DFT results

[DFT (PBEsol)] rhombohedral HgSiN₂ in R3m (remark: doubtful: the average over energy may be far from the value at the Fermi level itself, and can even change the other way): DOS near E_F (about ±0.4 eV) = 0.095 states/eV per atom
[DFT (PBEsol)] trigonal NbMoN₂ in P3̄m1, Mn replacing Mo (Mn(Mo)), 1 in 8: DOS near E_F (about ±0.4 eV) = 0.369 states/eV per atom, spin polarization near the Fermi level = 10.93 %, net spin magnetic moment per cell = 4.128 Bohr magnetons, largest atomic spin magnetic moment = 3.631 Bohr magnetons
[DFT (PBEsol)] orthorhombic ordered PtSi₀.₅Ge₀.₅ in Pmc2₁: DOS near E_F (about ±0.4 eV) = 0.251 states/eV per atom, mixing energy relative to PtSi and PtGe in the Pnma structure = 14.37 meV atom⁻¹
[GFN1-xTB (tight binding)] TiMoS4 in P-6m2, neutral S vacancy (next to 3 Mo), 24-atom cell (remark: doubtful: it relaxed to a cell whose proportions differ from the given one's by over 8%): DOS near E_F (about ±0.4 eV) = 0.479 states/eV per atom